When LaRu2Al2B (P4/mmm) (structure optimized with r2SCAN) is calculated with r²SCAN + Boltzmann transport with a constant relaxation time (remark: this method missed its lab check on Hall coefficients for a constant mean free path), the ordinary weak-field Hall coefficient at 295 K (negative if electron-like) (field along a) is 8.33 ×10⁻¹⁰ m³/C, the ordinary weak-field Hall coefficient at 295 K (negative if electron-like) (field along c) is 2.15 ×10⁻¹⁰ m³/C and the ordinary weak-field Hall coefficient at 295 K (negative if electron-like) (averaged over directions) is 6.27 ×10⁻¹⁰ m³/C.

When BaRu4Sb12 (Im-3) (r2SCAN structure) is calculated with PBEsol + Boltzmann transport with a constant mean free path (remark: the same calculation in r2SCAN missed its lab check; the mean Hall coefficient's sign depends on the scattering that is assumed), the ordinary weak-field Hall coefficient at 295 K (negative if electron-like) is 8.52 ×10⁻¹⁰ m³/C.

When Lu3Ge4 (Cmcm) (crystal structure from r²SCAN, cell edges a, b, c in order of increasing length) is calculated with PBEsol + Boltzmann transport with a constant mean free path (remark: the same calculation in r2SCAN missed its lab check), the ordinary weak-field Hall coefficient at 295 K (negative if electron-like) (field along a) is 0.943 ×10⁻¹⁰ m³/C, the ordinary weak-field Hall coefficient at 295 K (negative if electron-like) (field along b) is 9.41 ×10⁻¹⁰ m³/C, the ordinary weak-field Hall coefficient at 295 K (negative if electron-like) (field along c) is 5.57 ×10⁻¹⁰ m³/C and the ordinary weak-field Hall coefficient at 295 K (negative if electron-like) (averaged over directions) is 5.31 ×10⁻¹⁰ m³/C.

When Zr3O (R-3c) (r2SCAN structure) is calculated with r²SCAN + SOC + Boltzmann transport with a constant mean free path (remark: the same calculation in r2SCAN missed its lab check; a component's sign depends on the scattering that is assumed; so anisotropic that a polycrystal's value can lie far from the mean), the ordinary weak-field Hall coefficient at 295 K (negative if electron-like) (field along a) is -6.67 ×10⁻¹⁰ m³/C, the ordinary weak-field Hall coefficient at 295 K (negative if electron-like) (field along c) is -1.84 ×10⁻¹⁰ m³/C and the ordinary weak-field Hall coefficient at 295 K (negative if electron-like) (averaged over directions) is -5.06 ×10⁻¹⁰ m³/C.

We ran HSE06 + Boltzmann transport with a constant mean free path on L12 TaIr3 (Pm-3m) (structure optimized with r2SCAN) (remark: the same calculation in r2SCAN missed its lab check) and found that its ordinary weak-field Hall coefficient at 295 K (negative if electron-like) is 0.424 ×10⁻¹⁰ m³/C.

When Li2Rh3B2 (Pbam) (r2SCAN-optimized geometry with lattice parameters c < a < b) is calculated with PBEsol + Boltzmann transport with a constant mean free path (remark: the same calculation in r2SCAN missed its lab check; the mean Hall coefficient's sign depends on the scattering that is assumed), the ordinary weak-field Hall coefficient at 295 K (negative if electron-like) (field along a) is 4.96 ×10⁻¹⁰ m³/C, the ordinary weak-field Hall coefficient at 295 K (negative if electron-like) (field along b) is 4.03 ×10⁻¹⁰ m³/C, the ordinary weak-field Hall coefficient at 295 K (negative if electron-like) (field along c) is -9.07 ×10⁻¹⁰ m³/C and the ordinary weak-field Hall coefficient at 295 K (negative if electron-like) (averaged over directions) is -0.029 ×10⁻¹⁰ m³/C.

We ran r²SCAN + Boltzmann transport with a constant relaxation time on Hf6NiSb2 (P-62m) (structure optimized with r2SCAN) (remark: this method missed its lab check on Hall coefficients for a constant mean free path; so anisotropic that a polycrystal's value can lie far from the mean) and found that its ordinary weak-field Hall coefficient at 295 K (negative if electron-like) (field along a) is -1.81 ×10⁻¹⁰ m³/C, its ordinary weak-field Hall coefficient at 295 K (negative if electron-like) (field along c) is 46.3 ×10⁻¹⁰ m³/C and its ordinary weak-field Hall coefficient at 295 K (negative if electron-like) (averaged over directions) is 14.2 ×10⁻¹⁰ m³/C.

We ran PBEsol + Boltzmann transport with a constant mean free path on BaCuN (C2/c) (r2SCAN-relaxed structure, b < c < a) (remark: the same calculation in r2SCAN missed its lab check; its Fermi surface is small, so slight doping could change this greatly; it has a gap, or nearly one, in some functional, so may be no metal; so anisotropic that a polycrystal's value can lie far from the mean) and found that its ordinary weak-field Hall coefficient at 295 K (negative if electron-like) (averaged over directions) is -40.7 ×10⁻¹⁰ m³/C.

We ran LAK + Boltzmann transport with a constant relaxation time on LaNiZn (P-62m) (structure optimized with r2SCAN) (remark: the same calculation in r2SCAN missed its lab check on Hall coefficients for a constant mean free path) and found that its ordinary weak-field Hall coefficient at 295 K (negative if electron-like) (field along a) is -2.23 ×10⁻¹⁰ m³/C, its ordinary weak-field Hall coefficient at 295 K (negative if electron-like) (field along c) is 1.66 ×10⁻¹⁰ m³/C and its ordinary weak-field Hall coefficient at 295 K (negative if electron-like) (averaged over directions) is -0.929 ×10⁻¹⁰ m³/C.

When Y5Ir3 (P63/mcm) (r2SCAN structure) is calculated with LAK + Boltzmann transport with a constant mean free path (remark: the same calculation in r2SCAN missed its lab check; the structure isn't fully relaxed; the mean Hall coefficient's sign depends on the scattering that is assumed), the ordinary weak-field Hall coefficient at 295 K (negative if electron-like) (field along a) is -5.01 ×10⁻¹⁰ m³/C, the ordinary weak-field Hall coefficient at 295 K (negative if electron-like) (field along c) is 1.58 ×10⁻¹⁰ m³/C and the ordinary weak-field Hall coefficient at 295 K (negative if electron-like) (averaged over directions) is -2.81 ×10⁻¹⁰ m³/C.

When Pt5Se4 (P21/c) (r2SCAN structure, axes b < a < c) is calculated with LAK + Boltzmann transport with a constant relaxation time (remark: the same calculation in r2SCAN missed its lab check on Hall coefficients for a constant mean free path), the ordinary weak-field Hall coefficient at 295 K (negative if electron-like) (averaged over directions) is 0.776 ×10⁻¹⁰ m³/C.

We ran LAK + Boltzmann transport with a constant mean free path on SrPd2Si2 (I4/mmm) (structure optimized with r2SCAN) (remark: the same calculation in r2SCAN missed its lab check; a component's sign depends on the scattering that is assumed) and found that its ordinary weak-field Hall coefficient at 295 K (negative if electron-like) (field along a) is 0.277 ×10⁻¹⁰ m³/C, its ordinary weak-field Hall coefficient at 295 K (negative if electron-like) (field along c) is 0.586 ×10⁻¹⁰ m³/C and its ordinary weak-field Hall coefficient at 295 K (negative if electron-like) (averaged over directions) is 0.380 ×10⁻¹⁰ m³/C.

We ran PBEsol + Boltzmann transport with a constant mean free path on Hf9Ni11 (I4/m) (structure optimized with r2SCAN) (remark: the same calculation in r2SCAN missed its lab check) and found that its ordinary weak-field Hall coefficient at 295 K (negative if electron-like) (field along a) is 1.96 ×10⁻¹⁰ m³/C, its ordinary weak-field Hall coefficient at 295 K (negative if electron-like) (field along c) is 7.31 ×10⁻¹⁰ m³/C and its ordinary weak-field Hall coefficient at 295 K (negative if electron-like) (averaged over directions) is 3.74 ×10⁻¹⁰ m³/C.

When Lu3Ir3Ga8 (Immm) (crystal structure from r²SCAN, cell edges a, b, c in order of increasing length) is calculated with LAK + Boltzmann transport with a constant relaxation time (remark: the same calculation in r2SCAN missed its lab check on Hall coefficients for a constant mean free path; the mean Hall coefficient's sign depends on the scattering that is assumed; so anisotropic that a polycrystal's value can lie far from the mean), the ordinary weak-field Hall coefficient at 295 K (negative if electron-like) (field along a) is -6.04 ×10⁻¹⁰ m³/C, the ordinary weak-field Hall coefficient at 295 K (negative if electron-like) (field along b) is -1.88 ×10⁻¹⁰ m³/C, the ordinary weak-field Hall coefficient at 295 K (negative if electron-like) (field along c) is -0.250 ×10⁻¹⁰ m³/C and the ordinary weak-field Hall coefficient at 295 K (negative if electron-like) (averaged over directions) is -2.72 ×10⁻¹⁰ m³/C.

We ran PBEsol + Boltzmann transport with a constant mean free path on CsC8 (P6/mmm) (structure optimized with r2SCAN) (remark: the same calculation in r2SCAN missed its lab check; so anisotropic that a polycrystal's value can lie far from the mean) and found that its ordinary weak-field Hall coefficient at 295 K (negative if electron-like) (field along a) is -8.56 ×10⁻¹⁰ m³/C, its ordinary weak-field Hall coefficient at 295 K (negative if electron-like) (field along c) is 1.11 ×10⁻¹⁰ m³/C and its ordinary weak-field Hall coefficient at 295 K (negative if electron-like) (averaged over directions) is -5.34 ×10⁻¹⁰ m³/C.

We ran r²SCAN + Boltzmann transport with electron-phonon scattering on Ta2AlC MAX phase (P6_3/mmc) (remark: this method missed its lab check on Hall coefficients for a constant mean free path; so anisotropic that a polycrystal's value can lie far from the mean) and found that its ordinary weak-field Hall coefficient at 295 K (negative if electron-like) (field along a) is -4.14 ×10⁻¹⁰ m³/C, its ordinary weak-field Hall coefficient at 295 K (negative if electron-like) (field along c) is -0.479 ×10⁻¹⁰ m³/C, its ordinary weak-field Hall coefficient at 295 K (negative if electron-like) (averaged over directions) is -2.92 ×10⁻¹⁰ m³/C and its phonon-limited Hall mobility at 295 K (from the means over directions) is 22 cm²/(V s).